{"compound": "Cs2RbNp3O12", "space_group": "R-3m, No. 166", "method": "r²SCAN+SOC", "VB spin splitting [meV]": 0.00, "linear-in-k valence-band spin-splitting parameter [eV Å]": 0.00, "spin splitting of the conduction band [meV]": 0.00, "conduction-band spin-splitting coefficient α [eV Å]": 0.00}
{"compound": "CsRb2CaF5", "space_group": "Immm, No. 71", "method": "r²SCAN+SOC", "VB spin splitting [meV]": 0.00, "linear-in-k valence-band spin-splitting parameter [eV Å]": 0.00, "spin splitting of the conduction band [meV]": 0.00, "conduction-band spin-splitting coefficient α [eV Å]": 0.00}
{"compound": "RbAuI2Br2", "space_group": "P21/c", "method": "r²SCAN+SOC", "VB spin splitting [meV]": 0.00, "linear-in-k valence-band spin-splitting parameter [eV Å]": 0.00, "spin splitting of the conduction band [meV]": 0.00, "conduction-band spin-splitting coefficient α [eV Å]": 0.00}
{"compound": "Sr2(CN2)ICl", "space_group": "Cm, No. 8", "method": "r²SCAN+SOC", "VB spin splitting [meV]": 0.00, "linear-in-k valence-band spin-splitting parameter [eV Å]": 0.05, "spin splitting of the conduction band [meV]": 0.00}